{"formula": "HfO2 (hafnium dioxide)", "sg": "Pca21", "case": "defect pair of Mg replacing Hf and Mg replacing Hf, charge -1, spin 1/2, about C1 symmetry, nucleus: Hf with 7 O at 2.04 to 2.30 Å, 2.3 Å from the atom with the most spin", "xc": "HSE06", "remark": "this charge is never the stable one; the electron may be partly the host's own; the isotropic part lacks core polarization", "isotropic hyperfine coupling constant of ¹⁷⁷Hf [MHz]": -6.54, "¹⁷⁷Hf anisotropic hyperfine parameter b (A∥ = a + 2b) [MHz]": -0.44}